DFT results

formula, symmetry, theory, result
Na₆MgF₈, #225, r2SCAN meta-GGA, Mg–F nearest-neighbor distance 1.99 Å; Na–F nearest-neighbor distance 2.29 Å
Y₂BC₂, #139, r2SCAN meta-GGA, Y 4d partial density of states at the Fermi level per eV per Y atom 0.76; B 2p partial density of states at the Fermi level per eV per B atom 0.42; C 2p partial density of states at the Fermi level per eV per C atom 0.14